DFT results

At the r2SCAN level, Sb for Ge in plane 3 (site 1, with 4 Ge as neighbours) at a contact of amorphous Ti0.50Ge0.50 on Ge, sample 1 shows an extra volume due to the impurity atom of 8.93 Å³, an energy left over after taking out the dopant atom of -9e-05 eV and an unsigned residual change in volume following dopant removal of 0.31 Å³. At the the mean of r²SCAN and BEEF-vdW level, O₂ on Pd(111) with 3/8 ML of preadsorbed O next to the pair shows an energy barrier for O₂ dissociation of 1.2 eV, a ΔE for dissociative adsorption of O₂ of 0.10 eV and an electron work function prior to the arrival of O₂ of 6.20 eV. At the LDA (Quantum ESPRESSO, on a learned potential's structure, mesh ang: 32) level, the Ru(101̄1) GB with C_i at site 2 shows a segregation energy normalized by the number of defects of -0.66 eV and a boundary energy γ of -0.17 J/m². According to kinetic Monte Carlo on BEEF-vdW (VASP), chemisorbed O on 1 ML Pd/Ru(0001) after dosing 10 L of O₂ at 450 K has an O* coverage of 0.00 ML. At the the mean of r²SCAN and BEEF-vdW level, oxygen on a monolayer of Al on Ag on Al(111) at -4.5% strain (remark: a layer is far from its own lattice) shows an O chemisorption energy at 1/4 ML of -4.28 eV, a frequency of the oxygen vibration normal to the surface at 1/4 ML coverage of 432 cm-1 and a surface–subsurface layer swap energy with adsorbed O of 2.1 eV per atom. According to HSE06 (VASP, on a learned potential's structure, mesh: 2), the Sb diffusion step along Si³⁺-O-Si⁴⁺ linkage no. 5 (θ(Si-O-Si) = 132°) at the model C (110) Si/SiO₂ interface has a ΔE of the hop of -0.06 eV. According to ωB97M-V (PySCF), H₃Si–SiH₃ bond insertion by Sb(NH₂) has an insertion barrier ΔE‡ of 0.06 kJ/mol. At the LDA (CP2K, on a learned potential's structure) level, a Σ3 (110) twist boundary in copper with oxygen replacing the host atom at the compressed site shows a RA product of 0.578 fΩ m². According to PET-MAD (a learned potential), the Σ9(114) Mo GB interstitially co-doped with O (position 1) and C (position 3) has a segregation energy normalized by the number of defects of -1.86 eV, a boundary energy γ of -0.97 J/m² and a grain boundary excess volume of 0.698 Å. At the r²SCAN (VASP, relaxed, k points: 4) level, the B-on-Si defect in atomic layer 1 (site 1, next to 4 Si atoms) of the Si/amorphous Ni₀.₅₀Si₀.₅₀ junction, sample 3 shows a dopant segregation energy referenced to the bulk of -0.21 eV, an electron injection barrier shift of 0.068 eV and an extra volume due to the impurity atom of -16.5 Å³. According to HSE06 (VASP, on relaxed structures), the oxygen jump along the Si(IV)–O–Si(IV) linkage in a-SiO₂ model A (across no. 2, θ(Si–O–Si) = 123°) has an energy barrier for the hop of 1.05 eV. At the r2SCAN level, boron incorporated in the film on the silicon site surrounded by 3 hafnium and 3 silicon atoms (site 1) in sample 4 of silicon contacted with amorphous Hf₀.₅₀Si₀.₅₀ shows an extra volume due to the impurity atom of -6.23 Å³, an energy left over after taking out the dopant atom of 0.00023 eV and an unsigned residual change in volume following dopant removal of 0.23 Å³. At the r2SCAN level, a Σ3(112) tungsten grain boundary with hydrogen segregated to interstitial site 1 shows a grain boundary excess volume of 0.185 Å and a RA product of 1.038 fΩ m². At the HSE06+SOC level, B-doped a-Ti₀.₆₂(Si,Ge)0.38/Si₀.₅Ge₀.₅ contact sample 1 (dopant on Si site 2, plane 3, coordination: 2 Ge + 2 Si) shows a dopant segregation energy referenced to the bulk of -0.45 eV and an electron injection barrier shift of 0.510 eV. According to the mean of r²SCAN and BEEF-vdW, O adsorbed on monolayer Al on Ta(110) under -3% strain has an O chemisorption energy at 1/4 ML of -4.23 eV, a frequency of the oxygen vibration normal to the surface at 1/4 ML coverage of 367 cm-1 and a surface–subsurface layer swap energy with adsorbed O of 0.42 eV per atom. At the r2SCAN level, silicon contacted by amorphous Ti₀.₅₀Si₀.₅₀ (wide sample 4) with the Si atom at site 6 of plane 1 (first neighbours: 4 Ti, 3 Si) replaced by P shows an extra volume due to the impurity atom of 0.697 Å³, an energy left over after taking out the dopant atom of 0.0016 eV and an unsigned residual change in volume following dopant removal of 0.31 Å³. According to HSE06+SOC, the B-on-Si defect in atomic layer 5 (site 1, next to 4 Si atoms) of the Si/amorphous Ti₀.₅₀Si₀.₅₀ junction, sample 26 has a dopant segregation energy referenced to the bulk of -0.86 eV and an electron injection barrier shift of 0.956 eV. At the r²SCAN (CP2K, on a learned potential's structure, mesh ang: 28, transmission mesh ang: 130) level, the Ru(202̄3) GB with S_i at site 2 shows a RA product of 0.781 fΩ m². At the LDA (CP2K, on a learned potential's structure, mesh ang: 28, transmission mesh ang: 130) level, the clean Cu Σ3(112) GB shows a RA product of 0.106 fΩ m². According to PET-MAD (a learned potential), a Σ27(552) grain boundary in Mo, second form, with its roomy atom taken out has a segregation energy normalized by the number of defects of -0.0808 eV, a boundary energy γ of 3.216 J/m² and a grain boundary excess volume of 0.652 Å. At the a tunnelling model on r²SCAN (VASP, relaxed) level, the gallium impurity occupying germanium site 3 in plane 3, surrounded by 2 Ge and 2 Si, at an amorphous Ti₀.₅₀(Si,Ge)0.50 contact on Si₀.₅Ge₀.₅ (sample 10) shows a log base 10 of the area-specific contact resistance in Ω cm² of -9.17. According to LDA (CP2K, on a learned potential's structure, mesh ang: 28, transmission mesh ang: 130), a Σ11(332) grain boundary in Cu with S in hole 1 and C in hole 3 and its roomy atom taken out and S for its tight atom has a RA product of 1.032 fΩ m². According to HSE06 (VASP, on a learned potential's structure, mesh: 2), Ga hopping along Si⁰-Si³⁺-O at a Si(110)/SiO2 interface, model E (entry 2: Si-Si 2.30 Å, Si-O-Si 121°) with charge +1 has a formation energy relative to the equally charged host, with the atom's chemical potential taken in crystalline Si of -0.93 eV. According to CCSD(T) at the basis limit, the insertion of AlCl into H3Si-Br has an insertion barrier ΔE‡ of 66.12 kJ/mol and an overall reaction energy of -139.33 kJ/mol.